Computed values

Q: What does HSE12 give for arsenic substituting for antimony (AsSb) in SSbTi2 in R3m (1-in-16 replacement)?
A: The DOS within ~0.4 eV of E_F is 0.447 states/eV per atom.